Calculations on MgAu2F8 (space group I422, #97) with GGA-PBEsol yield an energy of formation of -1.67 eV per atom.
Calculations on Sc6Ru3Pd2 (space group Immm, #71) with TM (remark: doubtful: it includes the strain energy of another functional's geometry) yield an energy of formation of -0.55 eV per atom.
Calculations on RbPbTe2 (space group I4/mcm, #140) with optB86b-vdW (remark: doubtful: it includes the strain energy of another functional's geometry) yield an energy of formation of -0.57 eV per atom.
With HSE06 hybrid DFT, we obtain for Pb5MgSe6 (space group C2/m, #12) an energy of formation of -0.72 eV per atom.
In experiments on AgInSe2 (I-42d), the formation enthalpy is -241.8 kJ/mol. With PET-MAD-S 1.6 (machine-learned potential), we obtain for silver indium diselenide (space group Imma, #74) an energy of formation of -0.42 eV per atom.
With PET-MAD-S 1.6 (machine-learned potential), we obtain for NaBrF6 (space group R-3m, #166) an energy of formation of -1.51 eV per atom.
With GGA-PBEsol, we obtain for Rb6Bi2SC4O16 (space group Fd-3, #203) an energy of formation of -1.55 eV per atom.
With HSE06 hybrid DFT, we obtain for Pb3SnSe4 (space group R-3m, #166) an energy of formation of -0.56 eV per atom.
With DFT-LDA, we obtain for ZnHg3STe3 (space group Pmm2, #25) (remark: doubtful: it includes the strain energy of another functional's geometry) an energy of formation of -0.23 eV per atom.
With MACE-MPA-0 (machine-learned potential), we obtain for Ce2PdGe (space group P21/m) an energy of formation of -0.70 eV per atom.
With GGA-PBEsol, we obtain for Ca2AuN (space group Cmcm, #63) an energy of formation of -0.85 eV per atom.
With DFT-LDA, we obtain for Pb5CdSn2Te8 (space group Cm, #8) (remark: doubtful: it includes the strain energy of another functional's geometry) an energy of formation of -0.32 eV per atom.
Calculations on CdIn4P4S (space group R3m) with PET-OMat-S (machine-learned potential) yield an energy of formation of -0.31 eV per atom.
Calculations on Li2CuAsS4 (space group I-42m, #121) with r2SCAN meta-GGA yield an energy of formation of -0.73 eV per atom.
Calculations on CrCo2Te4 (space group C2/m) with GGA-PBEsol yield an energy of formation of -0.16 eV per atom.
With r2SCAN meta-GGA, we obtain for NbNi3Ge2 (space group P63/mmc, #194) an energy of formation of -0.34 eV per atom.
With r2SCAN meta-GGA, we obtain for titanium(IV) selenide (space group P42/mnm, #136) an energy of formation of -1.16 eV per atom.
With GGA-PBEsol, we obtain for Sc2MnAgC (space group P4/mmm, #123) (remark: not the ground state) an energy of formation of -0.34 eV per atom.
Calculations on Eu2MnH6 (space group P-3m1, #164) with r2SCAN meta-GGA (remark: doubtful: it relaxed to a cell whose proportions differ from the given one's by over 8%) yield an energy of formation of -0.48 eV per atom.
With mBEEF, we obtain for Nb3Ru3Ge2Si (space group P31m, #157) (remark: doubtful: it includes the strain energy of another functional's geometry) an energy of formation of -0.58 eV per atom.
Calculations on V2MoGe2 (space group P4/mbm, #127) with PET-OMAD-S (machine-learned potential) yield an energy of formation of -0.23 eV per atom.
With PET-MAD-S 1.6 (machine-learned potential), we obtain for Ag3Zn2F7 (space group I4/mmm, #139) an energy of formation of -1.87 eV per atom.
Calculations on Cs4Na2SbP (space group P-6m2, #187) with PET-MAD-S 1.6 (machine-learned potential) yield an energy of formation of -0.45 eV per atom.
With HSE06 hybrid DFT, we obtain for Sr3SiN3 (space group R-3, #148) an energy of formation of -0.90 eV per atom.
Calculations on orthorhombic ruthenium diboride with GGA-PBEsol yield an energy of formation of -0.31 eV per atom.
When TiNiO3 (R-3) is measured, the formation enthalpy is -1202.4 kJ/mol (298 K). Calculations on TiNiO3 (space group R3c) with GGA-PBEsol (remark: not the ground state) yield an energy of formation of -2.17 eV per atom.
Calculations on InAl4N2As3 (space group I-4m2, #119) with PET-MAD-S 1.6 (machine-learned potential) yield an energy of formation of -0.55 eV per atom.
Calculations on Ta5WCo4 (space group P4/mmm, #123) with DFT-LDA (remark: doubtful: it includes the strain energy of another functional's geometry) yield an energy of formation of -0.11 eV per atom.
With DFT-LDA, we obtain for Hf3VCo4 (space group P4/mmm, #123) (remark: doubtful) an energy of formation of -0.30 eV per atom.
Calculations on HfPtNi2Al4 (space group R3m) with HSE06 hybrid DFT yield an energy of formation of -0.69 eV per atom.
In experiments on VB2 (P6/mmm), the formation enthalpy is -48.7 kcal/mol (298 K). With optB88-vdW, we obtain for vanadium diboride (space group R-3m, #166) (remark: doubtful: it includes the strain energy of another functional's geometry) an energy of formation of -0.64 eV per atom.
With r2SCAN meta-GGA, we obtain for Mn5Ni (space group Amm2, #38) (remark: doubtful: a missing or small moment may come from starting with too little spin, or none) an energy of formation of 0.44 eV per atom.